Computed values

Compound & Space group & Case & Functional & Remark & Result \\
\hline
anatase TiO2 & I41/amd & Ni on Ti's site, charge +2, spin 1, about C2 symmetry, nucleus: Ti with 6 O at 1.87 to 2.37 Å, 2.37 Å from the atom with the most spin, mean of 2 alike & DD-PBE0 on HSE06 geometries & hardly checked against measurements for such a metal; a lower, rearranged state exists & A$_{iso}$(⁴⁷Ti) 0.68 MHz; ⁴⁷Ti anisotropic hyperfine coupling b (A∥ = a + 2b) -0.05 MHz \\
tetragonal strontium titanium trioxide & I4/mcm & Pd$_\text{Ti}$ defect, charge -2, spin 1, about Ci symmetry, nucleus: Ti with 6 O at 1.80 to 2.02 Å, 3.89 Å from the atom with the most spin, mean of 2 alike & DD-PBE0 on HSE06 geometries & hardly checked against measurements for such a metal; much of the isotropic part may be the PAW potential's error; some of the distortion may be the host's own; the orbital term is left out, and may be large & A$_{iso}$(⁴⁷Ti) -3.40 MHz \\